{"formula": "Na2TlIrCl8", "sg": "P2/m", "xc": "r2SCAN+rVV10", "[101]-direction electron mass [m0]": 0.59, "electron effective mass along the b axis [m0]": 1.9, "m_e* at 3° from [10−1] [m0]": 22}
{"formula": "F₆Rb₃Rh", "sg": "#12", "xc": "hybrid DFT (HSE06)", "calculated direct band gap [eV]": 4.70, "calculated band gap including spin-orbit coupling [eV]": 4.59, "calculated E_g^dir (with SOC) [eV]": 4.60}
{"formula": "Ca₂HfN₄Pu", "sg": "#10", "xc": "DFT (r2SCAN)", "μ_0M [T]": 0.42}
{"formula": "AgBi₂O₄", "sg": "#130", "xc": "DFT (r2SCAN)", "main component V_zz of the EFG tensor at O [×10²¹ V/m²]": -6.12, "O-site field-gradient asymmetry parameter": 0.35, "size of the O NMR quadrupolar coupling C_Q [MHz]": 3.79, "frequency of the uppermost O NQR line [MHz]": 1.11}
{"formula": "BaCe₂S₈Si₂", "sg": "#9", "xc": "r2SCAN+rVV10", "Ba 5p orbital occupancy per atom": 6.0, "DOS-weighted average of E − E_VBM over occupied Ba 5p states [eV]": -12.89, "Ce 5d orbital occupancy per atom": 1.6, "Ce 4f orbital occupancy per atom": 1.2, "DOS-weighted average of E − E_VBM over occupied Ce 4f states [eV]": -0.23, "Si 3p orbital occupancy per atom": 2.2}
{"formula": "BaCl₆PbSn", "sg": "#102", "xc": "r2SCAN+rVV10", "Ba 5p orbital occupancy per atom": 6.0, "DOS-weighted average of E − E_VBM over occupied Ba 5p states [eV]": -11.89, "Pb 6s orbital occupancy per atom": 2.0, "DOS-weighted average of E − E_VBM over occupied Pb 6s states [eV]": -6.66, "Pb 6p orbital occupancy per atom": 1.2, "Sn 5s orbital occupancy per atom": 2.0}
{"formula": "Sc₄SnTe₄", "sg": "#12", "xc": "r2SCAN+rVV10", "λ_dip (reflectance) [nm]": 550, "dip reflectivity R_dip [%]": 37}
{"formula": "Al₇Cu₂La₂Y", "sg": "#166", "xc": "DFT (r2SCAN)", "orbital-resolved DOS at E_F for La 5d (eV⁻¹ per La atom)": 0.66, "orbital-resolved DOS at E_F for La 4f (eV⁻¹ per La atom)": 0.069, "orbital-resolved DOS at E_F for Y 4d (eV⁻¹ per Y atom)": 0.76, "orbital-resolved DOS at E_F for Cu 3d (eV⁻¹ per Cu atom)": 0.061, "orbital-resolved DOS at E_F for Al 3p (eV⁻¹ per Al atom)": 0.24}